Computed values

[HSE06 at r2SCAN's lattice] C in Fd-3m, interstitial O, charge 0, C2 symmetry, local vibrational mode: the highest of 2 found about its light atoms, an asymmetric C-O-C stretch: harmonic vibrational wavenumber = 1974 cm⁻¹